Calculated properties

K2RuONI5 (Pnma) was studied in r²SCAN+rVV10, where its largest Brillouin figure n⁷p²/ρv equals 1715.5 10⁻⁹ m² s/kg, its change of the mean refractive index with pressure equals 88.67 10⁻³ per GPa, its largest stress-optic coefficient equals 78.3 per TPa and its largest acousto-optic figure of merit for longitudinal sound equals 403.03 10⁻¹⁵ s³/kg.
Cs2GeSe3 (No. 12) was studied in r²SCAN+rVV10, where its largest Brillouin figure n⁷p²/ρv equals 1194 10⁻⁹ m² s/kg, its change of the mean refractive index with pressure equals 62.07 10⁻³ per GPa, its largest stress-optic coefficient equals 46.2 per TPa and its largest acousto-optic figure of merit for longitudinal sound equals 138.61 10⁻¹⁵ s³/kg.
RbLiCu2Cl4 (No. 23) was studied in r²SCAN+rVV10, where its largest Brillouin figure n⁷p²/ρv equals 634.6 10⁻⁹ m² s/kg, its change of the mean refractive index with pressure equals 46.98 10⁻³ per GPa, its largest stress-optic coefficient equals 51.7 per TPa and its largest acousto-optic figure of merit for longitudinal sound equals 55.17 10⁻¹⁵ s³/kg.
Within r²SCAN+rVV10, Rb2CdCr2O8·2H2O (No. 2) is found to have a largest Brillouin figure n⁷p²/ρv of 296 10⁻⁹ m² s/kg, a change of the mean refractive index with pressure of 18.72 10⁻³ per GPa, a largest stress-optic coefficient of 11.78 per TPa and a largest acousto-optic figure of merit for longitudinal sound of 14.66 10⁻¹⁵ s³/kg.
CaPoF6 (No. 1) was studied in DFT (r2SCAN), where its largest Brillouin figure n⁷p²/ρv equals 167 10⁻⁹ m² s/kg.
Ag4CuI4Br (No. 4) was studied in r²SCAN+rVV10, where its largest Brillouin figure n⁷p²/ρv equals 701.6 10⁻⁹ m² s/kg, its change of the mean refractive index with pressure equals 19.31 10⁻³ per GPa, its largest stress-optic coefficient equals 128.3 per TPa and its largest acousto-optic figure of merit for longitudinal sound equals 45.86 10⁻¹⁵ s³/kg.
Within r²SCAN+rVV10, calcium metavanadate (CaV2O6) (No. 12) is found to have a largest Brillouin figure n⁷p²/ρv of 1682 10⁻⁹ m² s/kg.
LiGeBr3 (R3c) was studied in r²SCAN+rVV10, where its largest Brillouin figure n⁷p²/ρv equals 4361.8 10⁻⁹ m² s/kg, its change of the mean refractive index with pressure equals 139.42 10⁻³ per GPa, its largest stress-optic coefficient equals 41.91 per TPa and its largest acousto-optic figure of merit for longitudinal sound equals 361 10⁻¹⁵ s³/kg.
Within r²SCAN+rVV10, KSrBr3 (R-3) is found to have a largest Brillouin figure n⁷p²/ρv of 204.3 10⁻⁹ m² s/kg, a change of the mean refractive index with pressure of 28.30 10⁻³ per GPa, a largest stress-optic coefficient of 18.65 per TPa and a largest acousto-optic figure of merit for longitudinal sound of 23 10⁻¹⁵ s³/kg.